Calculated properties

NO adsorbed on Ni(111), in-plane cell area 0.85 nm² / RPBE//rev-vdW-DF2 (remark: not checked against measurements; a forced packing, past saturation) / average E_ads at 16.5 adsorbates/nm², negative for exothermic adsorption -0.83 eV
CH₂CHCHCH₂ adsorbed on Ru(0001), in-plane cell area 1.02 nm² / optB88-vdW//rev-vdW-DF2 / average E_ads at 1.0 adsorbates/nm², negative for exothermic adsorption -2.26 eV / average E_ads at 2.0 adsorbates/nm², negative for exothermic adsorption -2.17 eV / average E_ads at 2.9 adsorbates/nm², negative for exothermic adsorption -2.12 eV / average E_ads at 3.9 adsorbates/nm², negative for exothermic adsorption -1.70 eV
adsorbed NO on the Si-terminated (112) surface of tetragonal MoSi₂, in-plane cell area 1.24 nm² / optB88-vdW//rev-vdW-DF2 (remark: not checked against measurements; the surface itself rearranges) / average E_ads at 3.2 adsorbates/nm², negative for exothermic adsorption -2.73 eV / average E_ads at 4.8 adsorbates/nm², negative for exothermic adsorption -2.77 eV / average E_ads at 9.7 adsorbates/nm², negative for exothermic adsorption -2.60 eV
an adlayer of NH3 on Al/Co-terminated CoAl(110), 0.91 nm² cell / RPBE//rev-vdW-DF2 (remark: not checked against measurements; a forced packing, past saturation) / average E_ads at 7.7 adsorbates/nm², negative for exothermic adsorption 0.14 eV / average E_ads at 8.8 adsorbates/nm², negative for exothermic adsorption 0.27 eV
adsorbed layer of NO on Si-terminated C54-TiSi₂(111), in-plane cell area 1.36 nm² / RPBE//rev-vdW-DF2 (remark: not checked against measurements; the surface itself rearranges; the program warned about an electronic state) / average E_ads at 13.2 adsorbates/nm², negative for exothermic adsorption -1.12 eV
an adlayer of CH3 on Rh(111), 1.01 nm² cell / RPBE//rev-vdW-DF2 (remark: at best metastable in rev-vdW-DF2; a forced packing, past saturation) / average E_ads at 12.9 adsorbates/nm², negative for exothermic adsorption -0.31 eV
AlF adlayer on the Al/Rh-terminated RhAl(110) surface, in-plane cell area 1.01 nm² / rev-vdW-DF2 (remark: not checked against measurements; the surface itself rearranges; at best metastable in rev-vdW-DF2; lies above a mixture of thinner and denser layers in rev-vdW-DF2) / average E_ads at 12.9 adsorbates/nm², negative for exothermic adsorption -2.23 eV
adsorbed NO layer on the Si-terminated (210) surface of HfSi (lattice constants b < c < a), in-plane cell area 1.07 nm² / r2SCAN+rVV10//rev-vdW-DF2 (remark: not checked against measurements; the surface itself rearranges; at best metastable in rev-vdW-DF2) / average E_ads at 9.4 adsorbates/nm², negative for exothermic adsorption -2.51 eV / average E_ads at 10.3 adsorbates/nm², negative for exothermic adsorption -2.39 eV
adlayer of tmeda on Ni-terminated δ-Ni2Si(100) (axes b < a < c), 1.05 nm² cell, tmeda: tetramethylethylenediamine / rev-vdW-DF2 (remark: not checked against measurements) / average E_ads at 1.0 adsorbates/nm², negative for exothermic adsorption -2.47 eV / average E_ads at 1.9 adsorbates/nm², negative for exothermic adsorption -1.76 eV / average E_ads at 2.9 adsorbates/nm², negative for exothermic adsorption -1.17 eV
an adlayer of PF3 on Si-terminated CoSi2(111), 1.12 nm² cell / rev-vdW-DF2 (remark: not checked against measurements) / average E_ads at 0.9 adsorbates/nm², negative for exothermic adsorption -1.23 eV / average E_ads at 1.8 adsorbates/nm², negative for exothermic adsorption -1.20 eV / average E_ads at 2.7 adsorbates/nm², negative for exothermic adsorption -1.16 eV / average E_ads at 3.6 adsorbates/nm², negative for exothermic adsorption -0.95 eV / average E_ads at 4.5 adsorbates/nm², negative for exothermic adsorption -0.78 eV
1,3-cyclohexadiene on Ir(211), 1.82 nm² cell, chd: 1,3-cyclohexadiene / rev-vdW-DF2 (remark: not checked against measurements; a forced packing, past saturation) / average E_ads at 4.4 adsorbates/nm², negative for exothermic adsorption -1.02 eV
PF₃ adsorbed on Pt(111), in-plane cell area 1.29 nm² / r2SCAN+rVV10//rev-vdW-DF2 / average E_ads at 0.8 adsorbates/nm², negative for exothermic adsorption -2.27 eV / average E_ads at 1.6 adsorbates/nm², negative for exothermic adsorption -2.27 eV / average E_ads at 2.3 adsorbates/nm², negative for exothermic adsorption -2.26 eV / average E_ads at 3.1 adsorbates/nm², negative for exothermic adsorption -2.25 eV / average E_ads at 3.9 adsorbates/nm², negative for exothermic adsorption -2.25 eV / average E_ads at 4.7 adsorbates/nm², negative for exothermic adsorption -2.21 eV